Calculations on OsMgO₃ in R-3 with SevenNet-l3i5 (machine-learned potential) (remark: doubtful: it relaxed to a cell whose proportions differ from the given one's by over 8%) yield an atomic volume of 11.0 Å³/atom.
Calculations on In₂NAs in Pmn2₁ (+1.2% biaxial strain in the (001) plane) with MACE-MPA-0 (machine-learned potential) (remark: without LO-TO splitting) yield a highest phonon wavenumber at q = 0 (without LO–TO splitting) of 458 cm-1.
With GGA-PBEsol, we obtain for CdPbSSe in Pmm2 (remark: without LO-TO splitting) a highest phonon wavenumber at q = 0 (without LO–TO splitting) of 234 cm-1.
Calculations on MgH4ZnO4 in P2/m with r²SCAN+D3(BJ) yield a theoretical Eg of 3.72 eV.
With PET-MAD-S 1.6+D3(BJ) (machine-learned potential), we obtain for Be₃Cd₃SSe₅ in P3m1 (-1.5% biaxial strain in the (0001) plane) an atomic volume of 21.3 Å³/atom.
Calculations on Al₃B₃N₅Sb in P3m1 with rev-vdW-DF2 yield a density of states N(E) averaged over approximately EF ± 0.4 eV of 0.125 states/eV per atom.
With HSE06@PBE, we obtain for ordered W₀.₇₅Mo₀.₂₅S₀.₇₅Se₁.₂₅ in P3m1 a theoretical Eg (direct) of 1.419 eV.
With MACE-MPA-0 (machine-learned potential), we obtain for ordered Ca₀.₅Sr₀.₅NbO₃ in P4/mmm a heat of formation of -2.86 eV atom⁻¹.
When WS2 (P63/mmc) is measured, the bulk modulus is 61 GPa. Calculations on tungstenite (WS₂) in P6₃/mmc with rev-vdW-DF2 yield a compression modulus of 60 GPa.
Calculations on Ti3CN2 in C2/m (-3% biaxial strain in the (001) plane, other dimensions held) with GFN1-xTB (tight binding) yield an energy relative to the unstrained structure of 31.17 meV per atom and an avg. in-plane stress (+ = tension) of -19.73 GPa.
Calculations on Mn2ZrTiO6 in R3 with GGA-PBEsol yield a largest atomic spin magnetic moment of 4.328 μ_B.
Calculations on Na2NiCoAs2 in P-4m2 (-2.25% biaxial strain in the (110) plane) with PET-OMat-S (machine-learned potential) yield an energy relative to the unstrained structure of 4.264 meV per atom and an avg. in-plane stress (+ = tension) of -1.747 GPa.
With PET-MAD-S 1.6 (machine-learned potential), we obtain for YB₆ in Pm-3m a heat of formation of -0.48 eV atom⁻¹.
With GGA-PBE, we obtain for Ru₈Nb₄TaTi₃ in P4mm (+0.5% biaxial strain in the (100) plane) an atomic volume of 15.5 Å³/atom.
Calculations on SnHf₃O₈ in C222 with LAK yield a me* of 0.65 m_e.
In the lab, NaHSO4 (triclinic, P-1) shows a formation enthalpy of -1126 kJ/mol (293 K). With SCAN, we obtain for beta-NaHSO₄ (remark: doubtful: it includes the strain energy of another functional's geometry) a heat of formation of -1.70 eV atom⁻¹.
With GGA-PBE, we obtain for Pd₃LaSe₄ in Pm-3n (-0.75% biaxial strain in the (110) plane) a ρ of 7.152 g/cm3, a mean nearest-neighbor separation of 2.582 Å, a shortest Se–neighbor distance in the first coordination shell of 2.512 Å, a distance from Se to its farthest first-shell neighbor of 2.517 Å and a lattice strain perpendicular to the (110) planes of 0.895 %.
With LAK, we obtain for NbCr₂N₃ in Immm a net spin moment of 0.74 μB/atom.
With PET-MAD-S 1.6+D3(BJ) (machine-learned potential), we obtain for ordered In₀.₂₅Ga₀.₇₅S in P3m1 a polycrystalline shear modulus in the Voigt-Reuss-Hill approximation of 21.37 GPa, an E_VRH of 53.89 GPa, a single-crystal elastic constant C11 of 107.8 GPa, a single-crystal elastic constant C12 of 35.42 GPa, a single-crystal elastic constant C13 of 12.79 GPa and a single-crystal elastic constant C33 of 43.25 GPa.
With GGA-PBEsol, we obtain for AgAuMg₆ in P4/mmm (on the lattice of Mg6AuCu) a theoretical Eg of 0.00 eV.
Calculations on hexagonal Pt₂Si (at 5 GPa) with r²SCAN yield a density of states N(E) averaged over approximately EF ± 0.2 eV of 0.206 states/eV per atom.
With SevenNet-0+D3(BJ) (machine-learned potential), we obtain for h-TiBaO₃ (+2% uniaxial strain along [0001], other dimensions held) an energy relative to the unstrained structure of 4.471 meV per atom and a uniaxial tensile stress (negative in compression) of 5.290 GPa.
With r²SCAN, we obtain for ordered HgS₀.₇₅Se₀.₂₅ in P3m1 a ρ of 7.502 g/cm3, a cell length a of 4.243 Å and an average of the 4 shortest interatomic distances from the Hg site of 2.601 Å.
With PET-MAD-S 1.6 (machine-learned potential), we obtain for ordered NiPtGe₀.₅Si₁.₅ in Pm (at 2.5 GPa) an atomic volume of 13.7 Å³/atom.
With HSE06@PBE, we obtain for GaCaGeH in P3m1 (+2% biaxial strain in the (0001) plane, other dimensions held) a theoretical Eg (direct) of 0.925 eV.
Calculations on ordered Si₀.₅Ge₀.₅ in Pmm2 with LDA yield an atomic volume of 20.6 Å³/atom.
Calculations on Fe₂Tl₂Na₂O₇ in P-3m1 with PBE+U yield a heat of formation of -1.17 eV atom⁻¹.
With r²SCAN, we obtain for TiLi₇O₆ in R3 a density of states N(E) averaged over approximately EF ± 0.4 eV of 0.368 states/eV per atom.
Calculations on NbLi₆AsO₈ in P2 (+3% uniaxial strain along [010]) with vdW-DF-C09 yield a theoretical Eg (direct) of 3.019 eV.
With GGA-PBEsol, we obtain for RhCo in Pm-3m (remark: doubtful: it includes the strain energy of another functional's geometry) an E − E(CuPt-type) of 121.1 meV per atom.
Calculations on TiSn3S4Se4 in P3m1 (+0.75% biaxial strain in the (0001) plane) with PBE+D3(BJ) yield an atomic volume of 23.4 Å³/atom.
Calculations on AgLaSb₂ in P4/nmm with LDA yield a density of states N(E) averaged over approximately EF ± 0.2 eV of 0.267 states/eV per atom.